Calculated properties

| crystal | space group | case | method | remark | Seebeck coefficient S at T = 600 K and doping concentration 1e+18 cm⁻³ [μV/K] | Seebeck coefficient S at T = 600 K and doping concentration 1e+19 cm⁻³ [μV/K] | Seebeck coefficient S at T = 600 K and doping concentration 1e+20 cm⁻³ [μV/K] | Seebeck coefficient S at T = 600 K and doping concentration 1e+21 cm⁻³ [μV/K] |
|---|---|---|---|---|---|---|---|---|
| CuInSe3Zr | #63 | free holes | r2SCAN+SOC | The undoped crystal's own electrons and holes change the coefficient by 10 μV/K or more up to 10¹⁹ per cm³ at 600 K and up to 10²⁰ at 900 K, and the second set's often at heavier doping and lower temperature too. Those values hang on the gap, and on giving electrons and holes the same relaxation time. r2SCAN usually makes a gap too narrow. HSE06 gives these bands a gap of 0.78 eV | 160 | 388 | 226 | 82 |
| Hf2N2S | #164 | mobile electrons | HSE06+SOC | - | -539 | -343 | -160 | -46 |
| BTGS (Ba3Ga3TaSi2O14) | #150 | mobile electrons | r2SCAN+SOC | - | -567 | -371 | -191 | -71 |
| O4SnZr | #15 | mobile electrons | r2SCAN+SOC | - | -642 | -445 | -261 | -108 |
| Cu2ZrSeS2 | C2/m | electrons | r2SCAN+SOC | The undoped crystal's own electrons and holes change the coefficient by 10 μV/K or more up to 10¹⁸ per cm³ at 600 K and up to 10¹⁹ at 900 K, and the second set's often at heavier doping and lower temperature too. Those values hang on the gap, and on giving electrons and holes the same relaxation time. r2SCAN usually makes a gap too narrow. HSE06 gives these bands a gap of 1.23 eV | -579 | -400 | -212 | -42 |
| cesium pertechnetate (CsTcO4) | #62 | mobile electrons | r2SCAN+SOC | The electrons are so heavy that they may hop rather than move in bands, which the calculation assumes | -810 | -611 | -414 | -222 |
| Bi4Ge3O12 | I-43d | electrons | r2SCAN+SOC | - | -728 | -529 | -331 | -132 |
| Li2MgPb | #225 | mobile electrons | HSE06+SOC | - | 3 | 3 | 3 | 2 |
| BiCs2F6Rb | #225 | mobile electrons | HSE06+SOC | The electrons are so heavy that they may hop rather than move in bands, which the calculation assumes | -793 | -594 | -395 | -187 |
| K3ReO2(CN)4 | P-1 | holes | r2SCAN+SOC | The holes are so heavy that they may hop rather than move in bands, which the calculation assumes | 776 | 577 | 378 | 169 |
| MgMo3S4 | #2 | free holes | r2SCAN+SOC | The undoped crystal's own electrons and holes change the coefficient by 10 μV/K or more up to 10¹⁸ per cm³ at 900 K, and the second set's often at heavier doping and lower temperature too. Those values hang on the gap, and on giving electrons and holes the same relaxation time. r2SCAN usually makes a gap too narrow. HSE06 gives these bands a gap of 1.89 eV | 738 | 540 | 343 | 152 |
| Br6TeTl2 | #128 | free holes | r2SCAN+SOC | - | 768 | 570 | 371 | 166 |